{"formula": "gaseous (tert-butylimido)tris(ethylmethylamido)tantalum (Ta(NtBu)(NEtMe)3)", "case": "Ta atom (bonded to 4 N), single molecule in vacuum", "xc": "PBEsol ΔSCF on r²SCAN+rVV10 geometries", "remark": "its lab check passed, but lacked some of these elements; less sure for a transition metal in a compound", "shift in Ta 4f7/2 core ionisation energy relative to tantalum attached to 5 Cl in TaCl5 gas [eV]": -4.70}
{"formula": "cubic C", "sg": "#227", "case": "compression ∥ [111], all other σij = 0", "xc": "r2SCAN meta-GGA", "elastic strain energy per atom under a compressive strain of 0.8% [meV per atom]": 1.5, "elastic strain energy per atom under a compressive strain of 2% [meV per atom]": 9.2, "elastic strain energy per atom under a compressive strain of 4% [meV per atom]": 38.1, "elastic strain energy per atom under a compressive strain of 6% [meV per atom]": 89.0, "elastic strain energy per atom under a compressive strain of 8% [meV per atom]": 164.3, "elastic strain energy per atom under a compressive strain of 10% [meV per atom]": 266.4}
{"formula": "the reaction Ti(CH3CH(CH3)O)3(CH3C(CH3)O)* → Ti(CH3CH(CH3)O)3* + CH3C(CH3)O* on Si-terminated C49-TiSi2(021) (axes a < c < b)", "xc": "rev-vdW-DF2", "remark": "the barrier may be too low, as DFT didn't follow the whole path", "Ti-O bond length in the transition state (breaking bond) [Å]": 3.19, "magnitude of the TS imaginary frequency with the slab atoms held fixed [cm^-1]": 21, "net adsorbate charge at the transition state from Bader analysis [e]": -1.65, "ZPE(TS) − ZPE(reactant state) [eV]": -0.03}
{"formula": "the gas-phase dissociation WF4(NH2) → WF3(NH2) + F", "xc": "r²SCAN-D4//ωB97X-D3(BJ)", "remark": "not checked against measurements", "bond cleavage energy at 0 K [eV]": 5.53}
{"formula": "(2×2) phase of fcc-site O on Ir(111) at 1/4 ML coverage", "case": "C atom (bonded to H and 2 C, and to O of the surface) of intact adsorbed aniline, surface coverage 0.98 nm⁻²", "xc": "r²SCAN+rVV10", "remark": "a bond of the surface opens", "internuclear distance of the carbon-hydrogen bond [Å]": 1.11, "smallest bonded C–C distance [Å]": 1.51, "d_max(C–C) [Å]": 1.52, "C(adsorbate)-O(surface) bond distance [Å]": 1.39, "height above the topmost non-hydrogen atom of the adsorbate-free surface [Å]": 1.4}
{"formula": "gas-phase ion-pair formation e⁻ + InMe(iBu) → InMe⁻ + iBu⁺ (rearranged) + e⁻", "xc": "ωB97M-V//ωB97X-D3(BJ)", "remark": "not checked against measurements", "0 K thermochemical threshold energy [eV]": 7.23}
{"formula": "ionizing electron–RuCl(CO)4 collision producing RuCl(CO)3 + CO⁺ + 2e in the gas phase", "xc": "r²SCAN-D4//ωB97X-D3(BJ)", "remark": "not checked against measurements", "0 K thermochemical threshold energy [eV]": 15.12}
{"formula": "3C-SiC", "case": "Be_C, 1E20 defects/cm3 of charge +4, Be shifted off its lattice site (interstitial-like, adjacent vacancy), phonon scattering by carriers not included", "xc": "PBEsol (partly with r²SCAN force constants) + T-matrix and Boltzmann transport", "remark": "the same calculation in r2SCAN missed its lab check on dopants that give free carriers; may not be converged in the phonon mesh; from a small supercell, whose images affect the defect strongly", "lattice thermal conductivity κL at 300 K in the mass-only approximation for defect scattering [W/m-K]": 480}
{"formula": "amorphous HfO2 with 6.7 OH/nm²", "case": "reaction O-H* + Hf(OtBu)4 → O-Hf(OtBu)3* + tBuOH (Hf(OtBu)4 = tetrakis(tert-butoxo)hafnium) at a full inhibitor layer of aniline (bound by aniline + OH* → C6H6N* + H2O; 4.2 per nm²), supercell area of 1.19 nm²", "xc": "ωB97M-V//r²SCAN+rVV10", "remark": "not checked against measurements; a surface atom is drawn up, over an unknown barrier; one patch of a glass that a learned potential made", "reaction energy from the separated reactants to the adsorbed products [eV]": 0.84}
{"formula": "rutile TiO2", "case": "Al_Ti, spin-1/2 center with charge 0 and roughly C1 symmetry", "xc": "r²SCAN on HSE06 geometries", "summed spin population Σρ(Al) [electrons]": -0.01, "summed spin population Σρ(O) [electrons]": 1.07, "summed spin population Σρ(Ti) [electrons]": -0.07}
{"formula": "clean (2×2)-reconstructed GaN(000-1) with gallium adatoms", "case": "reaction N2H4(g) → NH2* + NH2* (dissociative adsorption; NH2 goes to the N rest atom and NH2 to the Ga adatom) at an adatom and the nearest rest atom (bare Ga and bare N), surface supercell of 1.05 nm²", "xc": "rev-vdW-DF2//r²SCAN+rVV10", "remark": "r2SCAN+rVV10 missed its lab check on barriers", "Ea from the adsorbed state [eV]": 1.16, "ETS − E(separated reactants) [eV]": -0.46, "Ea,rev [eV]": 2.23}
{"formula": "bare amorphous InGaZnO4", "case": "surface In atom (bonded to 5 O; 3.6 Å below the adsorbate-free surface's top heavy atom) beside reacted (3-dimethylaminopropyl)dimethylindium (split into C6H15InN (on O) and CH3 (on In)), coverage 0.86 per nm²", "xc": "r²SCAN+rVV10", "remark": "one small patch, and a learned potential made the glass; other products may be lower", "distance from In to its nearest bonded O neighbour [Å]": 2.09, "d_max(In–O) [Å]": 2.38}
{"formula": "the reaction SiH4* + Cl* → SiH3* + HCl* on Rh(111) precovered with 6.0 Cl per nm²", "case": "1.01 nm² cell", "xc": "rev-vdW-DF2", "Si-H bond length in the transition state (breaking bond) [Å]": 2.93, "dTS(H-Cl), forming bond [Å]": 1.31, "magnitude of the TS imaginary frequency with the slab atoms held fixed [cm^-1]": 161, "net adsorbate charge at the transition state from Bader analysis [e]": 0.81, "ZPE(TS) − ZPE(reactant state) [eV]": -0.05}
{"formula": "loss of one Cl atom from adsorbed Al(CH3)Cl to the surface, forming Al(CH3)* and Cl*, on Al-terminated Al3Ta(110)", "xc": "harmonic transition-state theory on RPBE//rev-vdW-DF2", "base-10 logarithm of the forward reaction rate constant in s⁻¹ at 200 °C": 9.2, "base-10 logarithm of the forward reaction rate constant in s⁻¹ at 300 °C": 9.9, "base-10 logarithm of the forward reaction rate constant in s⁻¹ at 400 °C": 10.3, "log10 kb (s⁻¹ per site, unit coverages) at 300 °C": 12.7}
{"formula": "cubic Ag", "sg": "#225", "case": "substitutional S on the Ag site at the (111) intrinsic stacking fault, ΔE = E(site) − E(bulk site)", "xc": "PBEsol on rescaled r²SCAN geometries (VASP)", "remark": "not checked against measurements", "segregation energy in a hexagonally stacked layer 1.2 Å from the fault centre [eV]": -0.079, "site energy at 3.6 Å from the fault center (cubic stacking) [eV]": -0.040}
{"formula": "As dangling bond with one As, one Ga and one In back-bond near the Al2O3/As-terminated In0.5Ga0.5As(001) interface", "case": "1.4 Å into the In0.5Ga0.5As from interface 2, the lower As-terminated (001) face of In0.5Ga0.5As against Al2O3, total charge 0, reaction: among the atoms of As• + H2O, a step that breaks O-H and forms As-H", "xc": "RPBE", "remark": "one path at one site in one model; a more direct path may be much lower; not checked against measurements", "transition-state energy, ETS, with the bare neutral dangling bond and H2O in the gas phase as the energy zero [eV]": 0.05}
{"formula": "AlN", "case": "Sb_N, charge 0, atom: Al with 4 N at 1.92 to 1.94 Å, 3.1 Å from the defect", "xc": "PBEsol ΔSCF on r²SCAN geometries", "remark": "such values missed their lab check, which had only other elements", "Al 2p core-level shift relative to the perfect crystal [eV]": 0.34}
{"formula": "the reaction CH2OH* → HCHO* + H* on Si-terminated Mo3Si(110)", "xc": "optB88-vdW//rev-vdW-DF2", "remark": "the same calculation in rev-vdW-DF2 missed its lab check", "reaction barrier measured from the adsorbed reactant [eV]": 0.81}
{"formula": "the C11b MoSi2(110) / 11.3 N atoms per nm² / C11b MoSi2(110) junction", "case": "listed from the bottom up, close-packed rows parallel", "xc": "RPBE", "remark": "the same calculation in r2SCAN missed its lab check; an idealized interface; the parted faces rebuild; a lower structure may exist", "lowest work of separation over all cuts [J/m^2]": 1.50}
{"formula": "polar Pca2₁ phase of ZrO2 with 3.12 cat.% Sr and 6.25 cat.% Ta", "case": "zero external stress, random alloy modelled by one Zr29Ta2SrO64 SQS", "xc": "DFT (PBEsol)", "remark": "not checked against measurements", "Hill average of the bulk modulus, KH [GPa]": 200, "polycrystalline shear modulus in the Hill approximation [GPa]": 100}
{"formula": "orthorhombic NiSi", "sg": "#62", "case": "suspended (001)-oriented film, 0.84 nm in thickness,, conduction along [010] at 300 K, slab of 12 atomic layers cleaved to leave Si 0.59 Å above the underlying Ni plane on each face, ordered array of 5.9 N adatoms per nm² on the upper face", "xc": "RPBE on rescaled r²SCAN geometries", "remark": "not checked against measurements", "G_ball/W (ΔEF = -0.2 eV) [G₀/nm]": 7.32, "G_ball/W (ΔEF = -0.1 eV) [G₀/nm]": 7.23, "G_ball/W (ΔEF = +0.1 eV) [G₀/nm]": 7.14, "G_ball/W (ΔEF = +0.2 eV) [G₀/nm]": 6.83}
{"formula": "amorphous gallium-zinc oxide (1:1 Ga:Zn)", "case": "Ga atom (neighbours O at 1.82, 1.83 and 1.92 Å; nearest metal Ga at 3.11 Å; 1.88 Å from the defect) with the most spin in its sphere at an O vacancy (charge +1; the missing O was bonded to 2 Ga and 1 Zn; nearest metals Ga at 1.9 Å, Ga at 1.9 Å, Ga at 3.5 Å, Ga at 3.6 Å and Zn at 3.6 Å)", "xc": "HSE06 on r²SCAN geometries", "remark": "not checked against measurements; a learned potential made the glass; the structure isn't a minimum in HSE06; this method's Ga and In couplings were 30 to 70% too small in two measured radicals; the isotropic part lacks core polarization; this form is never the stable one in HSE06", "isotropic hyperfine coupling a_iso of gallium-69 [MHz]": 1559, "⁶⁹Ga principal hyperfine coupling (smallest in magnitude) [MHz]": 1495, "gallium-69 principal hyperfine parameter A of intermediate magnitude [MHz]": 1496, "largest-magnitude ⁶⁹Ga A-tensor principal component [MHz]": 1688}
{"formula": "gas-phase ion-pair production with cation rearrangement (e⁻ + PH2(CF3) → PH(CF3)⁺ + H⁻ + e⁻)", "xc": "PBE0-D3(BJ)//ωB97X-D3(BJ)", "remark": "not checked against measurements", "0 K thermochemical threshold energy [eV]": 11.18}
{"formula": "amorphous multicomponent oxide with In, Ga and Zn cations in a mole ratio of 2:1:1", "case": "O atom (bonded to 3 In and 1 Ga; 2.88 Å from the defect) at an O vacancy (charge 0; the missing O was bonded to 3 In and 1 Zn; nearest metals In at 1.8 Å, In at 2.0 Å, Zn at 2.1 Å, In at 2.6 Å and Ga at 3.3 Å)", "xc": "r2SCAN meta-GGA", "remark": "such values missed their lab check; a learned potential made the glass", "nuclear quadrupole coupling constant C_Q of ¹⁷O [MHz]": 3.65, "EFG asymmetry parameter η": 0.34}
{"formula": "gas-phase reaction SiH3(SiMe3) → SiH2 + SiHMe3", "xc": "CCSD(T)//ωB97M-V", "remark": "the same calculation in ωB97M-V missed its lab check; the saddle lies below the separated products", "single-step barrier height in enthalpy at 298 K [kJ/mol]": 162.4}
{"formula": "otherwise H-terminated Si(110)", "case": "reaction SiH3* → SiH* + H2(g) (elimination from an adsorbed fragment; the group's H leaves with one of its own H atoms) at two bonded surface atoms (Ge-SiH3 and Ge-H), surface supercell of 1.25 nm²", "xc": "ωB97M-V//r²SCAN+rVV10", "remark": "not checked against measurements", "ΔE to the non-interacting products (reaction energy) [eV]": 2.17, "surface reaction energy excluding product desorption [eV]": 2.05, "product desorption energy [eV]": 0.12}
{"formula": "fragmentation of a free SnI molecule into Sn⁺ + I⁻ by inelastic electron scattering", "xc": "B2GP-PLYP-D3(BJ)//ωB97X-D3(BJ)", "remark": "not checked against measurements", "0 K thermochemical threshold energy [eV]": 6.97}
{"formula": "Mo(CO)6 adsorbed on bare Cu(111)", "case": "coverage 1.14 per nm², intact", "xc": "RPA@PBEsol//r²SCAN+rVV10", "remark": "not checked against measurements; at best metastable, as a reacted form is lower in r2SCAN+rVV10", "adsorption energy E_ads (negative = exothermic) [eV]": -0.32}
{"formula": "pair of neutral Co and Ir atoms in vacuum", "case": "b = 0 trajectory on the lowest electronic state found, as a function of relative translational energy", "xc": "scalar-relativistic PBE0", "remark": "not checked against measurements", "turning-point distance for a collision energy of 300 eV [Å]": 0.856, "turning-point distance for a collision energy of 1000 eV [Å]": 0.648, "turning-point distance for a collision energy of 3000 eV [Å]": 0.4732}
{"formula": "Mo(111) with adsorbed SiH4", "xc": "detailed balance with unit sticking on optB88-vdW//rev-vdW-DF2", "remark": "the same calculation in rev-vdW-DF2 missed its lab check on binding energies; some starts fell apart, so it may be short-lived", "log10(kd/s⁻¹) for desorption at 200 °C": 1.1, "log10(kd/s⁻¹) for desorption at 300 °C": 3.5, "log10(kd/s⁻¹) for desorption at 400 °C": 5.1}
{"formula": "fluorite-type Al2Pt", "xc": "rev-vdW-DF2", "maximum phonon frequency without LO-TO splitting [cm^-1]": 307, "zero-point energy [eV per atom]": 0.038, "S_vib at 298 K per mole of formula units [J/(mol K)]": 87.4}
{"formula": "hexagonal WC", "sg": "#187", "case": "vacancy-mediated migration of Ni, occupying the W lattice site, associated with a missing W atom", "xc": "RPBE on r²SCAN geometries", "remark": "not checked against measurements; activation energies built on it missed their lab check", "migration barrier within the (001) plane [eV]": 3.32, "upper bound on the barrier to 3D long-range migration, Em [eV]": 4.05, "highest transition-state energy among the impurity hops, referenced to the ground-state impurity–vacancy complex [eV]": 2.06}